formula & symmetry & theory & Sommerfeld coefficient γ [mJ/(mol K²)] \\
\hline
La2Cu2In & P4/mbm & PBEsol with the coupling to phonons & 13.53 \\